Task: estimate the r²SCAN+rVV10 result for Zr on Mo's site beside an adatom of H in free-standing monolayer 2H-MoS2.
Answer: stable charge state at midgap Fermi level -1 e